Calculated properties

FeCo2 in P-3m1, (0001) surface plane, 6.1 Å thick film
functional: GGA-PBE
work function φ: 4.8 eV